DFT results

r²SCAN+D3(BJ) run on hexagonal Mo3SnS8 (P-6m2), neutral missing Mo atom (v(Mo)) (site 1 of 2), 36-atom cell, μi = μi(pure element) finished: defect formation energy = 6.10 eV
DFT (LDA) run on rhombohedral SrCdF4 (R-3m) finished: computed smallest direct gap = 4.540 eV
PBE0 run on monoclinic MnZnS2 (Cm) finished: computed widest gap near the Fermi level = 3.759 eV, computed gap between filled and empty levels = 3.759 eV, largest spin moment on one atom = 4.405 μB
DFT-PBE run on Al2B4P3N3 (C2) (remark: doubtful: it includes the strain energy of another functional's geometry) finished: energy of mixing from AlB2N3 and AlB2P3 in the I-4m2 structure = 409.3 meV/atom
DFT-PBE run on cubic Ge3As4 (P-43m) finished: density = 5.106 g/cm³, mean distance to the nearest neighbour = 2.508 Å, lattice constant a = 5.521 Å, mean distance from Ge to its 4 nearest neighbours = 2.508 Å
DFT-PBEsol run on rock salt YSb(001) slab, d_slab = 6.1 Å finished: mean distance to the nearest neighbour = 3.047 Å, distance between the film's outermost nuclei = 3.376 Å, shortest distance between two atoms = 3.047 Å
DFT-PBEsol run on Bi2Sb4Se9, two-dimensional crystal finished: energy of formation = -0.28 eV per atom
optB88-vdW run on monoclinic NbW3Se2S2Te4 (Pm) finished: energy of mixing from NbW3Se4Te4 and NbW3S4Te4 in the Pm structure = -0.481 meV/atom
DFT-PBE run on trigonal Fe2Ni(10-10) slab (P-3m1), d_slab = 10.5 Å finished: work function = 4.22 eV
PBE+D3 run on Sb2OTe2 (C2/m), neutral Sb-on-Te antisite (site 2 of 2), 30-atom cell, from the pure elements finished: defect formation energy = 0.86 eV
PET-MAD-S 1.6 (machine-learned potential) run on orthorhombic PtNiSi2(010) slab (Pmc21), d_slab = 17.3 Å finished: surface energy = 2.37 J/m²
DFT-PBEsol run on trigonal TiSiC2(11-20) slab (P3m1), d_slab = 4.9 Å finished: ionization potential = 4.30 eV
DFT-PBEsol run on rhombohedral Au3Ag (R-3m) (remark: doubtful) finished: density of states within about 0.4 eV of the Fermi level = 0.353 states/eV per atom
rev-vdW-DF2 run on monoclinic HfZr2TiSe8 (P2/m) finished: volume = 24.1 Å³ per atom
DFT-r2SCAN run on defect chalcopyrite ZnAl2Se4, Ge-on-Al substitution (Ge(Al)) (site 2 of 2), doped with 10% germanium finished: lattice constant a = 5.593 Å, lattice constant c = 10.93 Å, mean distance from the doped site to its 4 nearest neighbours = 2.545 Å, change in volume per atom = 1.035 %
DFT-PBE run on tetragonal Ru2Pt2NiAl5 (P4mm), neutral missing Ru atom (v(Ru)) (next to 8 Al, 1 Pt and 5 Ru), simulation box of 40 atoms finished: mean outward shift of the defect site's first shell of neighbours = -0.006 Å, largest shift of a host atom = 0.068 Å